DFT results

r2SCAN meta-GGA predicts that TiCrRu5Ir in Amm2 (at 8 GPa) has a calculated band gap of 0.0 eV.
As measured, Bi2Te3 (R-3m) has a band gap of 0.14 eV (298 K, indirect). PBEsol+D3(BJ) gives tellurobismuthite (dibismuth tritelluride) a calculated band gap of 0.4 eV.